Relaxed structures from a DFT study of the etch step (*C)3CH + OH(g) → (*C)3C• + H2O(g) (OH• taking H) on diamond(111), with one H on each top C atom

They can include metastable forms and reference structures, such as a clean host or a free molecule. Learned potentials proposed many of the starting structures, and made any amorphous part.

A slab (C96H33O, net moment 1 μB), relaxed in r2SCAN+rVV10 with the first 48 atoms held:
130
Lattice="10.0616 0 0 -5.0308 8.7136 0 0 0 22.5" pbc="T T F"
H 1.258 0.726 6
H 3.773 0.726 6
H 6.288 0.726 6
H 8.804 0.726 6
H 0 2.905 6
H 2.515 2.905 6
H 5.031 2.905 6
H 7.546 2.905 6
H -1.258 5.083 6
H 1.258 5.083 6
H 3.773 5.083 6
H 6.288 5.083 6
H -2.515 7.261 6
H 0 7.261 6
H 2.515 7.261 6
H 5.031 7.261 6
C 1.258 0.726 7.101
C 3.773 0.726 7.101
C 6.288 0.726 7.101
C 8.804 0.726 7.101
C 0 2.905 7.101
C 2.515 2.905 7.101
C 5.031 2.905 7.101
C 7.546 2.905 7.101
C -1.258 5.083 7.101
C 1.258 5.083 7.101
C 3.773 5.083 7.101
C 6.288 5.083 7.101
C -2.515 7.261 7.101
C 0 7.261 7.101
C 2.515 7.261 7.101
C 5.031 7.261 7.101
C 0 0 7.615
C 2.515 0 7.615
C 5.031 0 7.615
C 7.546 0 7.615
C -1.258 2.178 7.615
C 1.258 2.178 7.615
C 3.773 2.178 7.615
C 6.288 2.178 7.615
C -2.515 4.357 7.615
C 0 4.357 7.615
C 2.515 4.357 7.615
C 5.031 4.357 7.615
C -3.773 6.535 7.615
C -1.258 6.535 7.615
C 1.258 6.535 7.615
C 3.773 6.535 7.615
C 0 0 9.156
C 2.515 0 9.156
C 5.031 0 9.156
C 7.546 0 9.156
C -1.258 2.178 9.156
C 1.258 2.176 9.155
C 3.773 2.178 9.156
C 6.288 2.178 9.155
C -2.516 4.357 9.156
C -0.001 4.356 9.156
C 2.516 4.356 9.156
C 5.031 4.357 9.156
C -3.773 6.535 9.156
C -1.26 6.536 9.155
C 1.258 6.536 9.156
C 3.775 6.536 9.155
C 0 1.452 9.669
C 2.516 1.452 9.669
C 5.031 1.452 9.668
C 7.546 1.452 9.668
C -1.258 3.63 9.669
C 1.258 3.628 9.66
C 3.774 3.63 9.669
C 6.289 3.63 9.668
C -2.516 5.809 9.668
C -0.002 5.81 9.66
C 2.518 5.81 9.66
C 5.031 5.809 9.669
C -3.773 7.987 9.669
C -1.257 7.988 9.668
C 1.258 7.988 9.669
C 3.773 7.988 9.669
C 0 1.453 11.216
C 2.515 1.453 11.216
C 5.031 1.452 11.215
C 7.546 1.452 11.215
C -1.258 3.63 11.217
C 1.258 3.632 11.228
C 3.774 3.63 11.217
C 6.288 3.63 11.215
C -2.515 5.809 11.216
C 0.001 5.808 11.227
C 2.515 5.808 11.228
C 5.03 5.809 11.216
C -3.773 7.988 11.216
C -1.257 7.987 11.216
C 1.258 7.988 11.217
C 3.773 7.987 11.216
C 1.258 5.083 11.597
C 1.258 0.726 11.704
C 3.773 0.726 11.703
C 6.289 0.727 11.703
C 8.804 0.726 11.703
C -0.003 2.904 11.709
C 2.519 2.904 11.71
C 5.031 2.904 11.703
C 7.545 2.904 11.703
C -1.259 5.08 11.707
C 3.775 5.08 11.71
C 6.288 5.083 11.703
C -2.515 7.261 11.703
C 0.002 7.265 11.707
C 2.514 7.264 11.709
C 5.031 7.261 11.704
H 1.258 0.728 12.807
H 3.773 0.727 12.807
H 6.289 0.727 12.807
H 8.804 0.726 12.807
H -0.004 2.902 12.811
H 2.522 2.903 12.812
H 5.03 2.905 12.807
H 7.545 2.904 12.807
H -1.266 5.077 12.81
H 3.778 5.079 12.812
H 6.287 5.082 12.807
H -2.515 7.261 12.807
H 0.002 7.271 12.811
H 2.516 7.266 12.811
H 5.029 7.26 12.807
H 1.39 5.025 13.586
O 1.576 4.944 14.545
H 0.794 5.307 14.971

A slab (C96H33O, net moment 1 μB), relaxed in r2SCAN+rVV10 with the first 48 atoms held:
130
Lattice="10.0616 0 0 -5.0308 8.7136 0 0 0 22.5" pbc="T T F"
H 1.258 0.726 6
H 3.773 0.726 6
H 6.288 0.726 6
H 8.804 0.726 6
H 0 2.905 6
H 2.515 2.905 6
H 5.031 2.905 6
H 7.546 2.905 6
H -1.258 5.083 6
H 1.258 5.083 6
H 3.773 5.083 6
H 6.288 5.083 6
H -2.515 7.261 6
H 0 7.261 6
H 2.515 7.261 6
H 5.031 7.261 6
C 1.258 0.726 7.101
C 3.773 0.726 7.101
C 6.288 0.726 7.101
C 8.804 0.726 7.101
C 0 2.905 7.101
C 2.515 2.905 7.101
C 5.031 2.905 7.101
C 7.546 2.905 7.101
C -1.258 5.083 7.101
C 1.258 5.083 7.101
C 3.773 5.083 7.101
C 6.288 5.083 7.101
C -2.515 7.261 7.101
C 0 7.261 7.101
C 2.515 7.261 7.101
C 5.031 7.261 7.101
C 0 0 7.615
C 2.515 0 7.615
C 5.031 0 7.615
C 7.546 0 7.615
C -1.258 2.178 7.615
C 1.258 2.178 7.615
C 3.773 2.178 7.615
C 6.288 2.178 7.615
C -2.515 4.357 7.615
C 0 4.357 7.615
C 2.515 4.357 7.615
C 5.031 4.357 7.615
C -3.773 6.535 7.615
C -1.258 6.535 7.615
C 1.258 6.535 7.615
C 3.773 6.535 7.615
C 0 0 9.156
C 2.515 0 9.156
C 5.031 0 9.156
C 7.546 0 9.156
C -1.258 2.178 9.155
C 1.258 2.179 9.156
C 3.773 2.176 9.155
C 6.288 2.178 9.156
C -2.515 4.357 9.156
C 0 4.357 9.156
C 2.515 4.356 9.156
C 5.031 4.356 9.155
C -3.771 6.536 9.155
C -1.258 6.535 9.156
C 1.256 6.536 9.155
C 3.773 6.536 9.155
C 0 1.452 9.668
C 2.515 1.452 9.669
C 5.031 1.452 9.669
C 7.546 1.452 9.668
C -1.258 3.631 9.668
C 1.257 3.63 9.669
C 3.773 3.628 9.66
C 6.289 3.63 9.669
C -2.515 5.809 9.668
C 0 5.809 9.669
C 2.513 5.811 9.66
C 5.033 5.811 9.66
C -3.773 7.988 9.668
C -1.258 7.987 9.669
C 1.258 7.988 9.669
C 3.773 7.988 9.669
C 0 1.453 11.216
C 2.516 1.453 11.216
C 5.03 1.453 11.216
C 7.546 1.452 11.215
C -1.258 3.631 11.215
C 1.257 3.63 11.217
C 3.773 3.632 11.228
C 6.289 3.63 11.217
C -2.516 5.809 11.216
C 0.001 5.809 11.216
C 2.516 5.808 11.227
C 5.03 5.808 11.228
C -3.773 7.987 11.216
C -1.258 7.988 11.217
C 1.258 7.987 11.216
C 3.773 7.989 11.217
C 3.773 5.083 11.597
C 1.258 0.727 11.703
C 3.773 0.726 11.704
C 6.289 0.726 11.703
C 8.804 0.727 11.703
C -0.001 2.904 11.704
C 2.512 2.904 11.71
C 5.034 2.904 11.709
C 7.547 2.904 11.703
C -1.257 5.083 11.703
C 1.256 5.08 11.71
C 6.291 5.08 11.707
C -2.516 7.261 11.704
C 0 7.261 11.704
C 2.517 7.264 11.709
C 5.029 7.265 11.707
H 1.258 0.727 12.807
H 3.773 0.728 12.807
H 6.289 0.726 12.807
H 8.804 0.728 12.807
H 0 2.905 12.807
H 2.509 2.902 12.812
H 5.036 2.902 12.811
H 7.547 2.904 12.807
H -1.257 5.082 12.807
H 1.253 5.078 12.811
H 6.296 5.076 12.811
H -2.516 7.261 12.808
H 0.002 7.26 12.808
H 2.515 7.267 12.811
H 5.03 7.272 12.811
H 3.666 4.997 13.593
O 3.51 4.868 14.552
H 4.157 5.438 14.977
